Simulation summary

compound	symmetry	system	method	remark	softest optical mode frequency at q = 0 (negative if unstable) [cm^-1]
indium tin antimonide InSnSb	I4mm	-	r2SCAN	-	42.21
SrMgGe4	P6/mmm	-	PET-OMat-S (machine-learned potential)	-	28.65
hexagonal-diamond germanium	-	-	GFN1-xTB (tight binding)	-	48.73
Cr2HgN	Pmmn	-	PET-OMat-S (machine-learned potential)	-	54.14
C2N2Te3	Pnma	-	rVV10	-	23.77
VGaS2	R-3m	-	PET-OMAD-S (machine-learned potential)	-	-38.81
calcium nickel antimonide CaNi2Sb2	P4/nmm	-	PET-OMat-S (machine-learned potential)	-	14.26
bromoform (CHBr3)	P63	-	r2SCAN+D3(BJ)	-	34.29
TiNbAu8Ag2 intermetallic	P4/mmm	-	PET-OMat-S (machine-learned potential)	-	18.81
CoRh	P4/nmm	-	PBEsol	-	148.6
PdAuGa2 intermetallic	P4/mmm	-	PBEsol	-	48.53
C18H10Br2N2O4	P21/c	at 0.5 GPa	rVV10	doubtful: the cell's symmetry or starting geometry may have kept it from a lower structure	26.50
HgPb4Se4Te	I4mm	-	PET-OMat-S (machine-learned potential)	-	-48.43
CrFeNi6 intermetallic	P4/mmm	-	MEAM (force field)	-	140.7
Mn5Ta	P-62m	-	SevenNet-0 (machine-learned potential)	-	100.2
Mg4CuGa	I422	-	PET-OMAD-S (machine-learned potential)	-	114.0